Computed values

| Compound | Symmetry | System | Functional | Remark | Solution energy E_sol excluding zero-point energy [eV] | Dissolution energy with r2SCAN zero-point correction [eV] |
|---|---|---|---|---|---|---|
| cubic Al₂Pt | No. 225 | one C atom captured by the Pt monovacancy, C coordinated by 8 Al, vacancy formation energy included, C from CH₄ releasing H₂, removed Pt referenced to elemental Pt | r2SCAN+rVV10 on rescaled r2SCAN geometries | not checked against measurements | 5.00 | 4.37 |